DFT results

(Ba, Hf) co-substituted perovskite SrTiO3 (4 Ba on Sr sites and 4 Hf on Ti sites per 8 formula units), one SQS, stress-free, space group Cc, pseudocubic axes a ≤ b ≤ c, single domain at 0 K and fixed strain by PBEsol (remark: the same calculation in r2SCAN+rVV10 missed its lab check; omits the quantum motion that keeps real SrTiO3 non-polar) -> minimum eigenvalue of the total (electronic + ionic) dielectric tensor 50.7, intermediate principal value of the static permittivity tensor 50.8, ε_static (largest eigenvalue) 67.6
perovskite SrZrO3 with 1 Mg_Zr and 2 Ta_Zr substitutions in 8 formula units, most stable ordering found, relaxed to zero stress, space group P-1, pc axes ordered a ≤ b ≤ c, single domain at 0 K, clamped lattice by LDA (remark: the same calculation in r2SCAN+rVV10 missed its lab check) -> minimum eigenvalue of the total (electronic + ionic) dielectric tensor 30.7, intermediate principal value of the static permittivity tensor 33.1, ε_static (largest eigenvalue) 43.8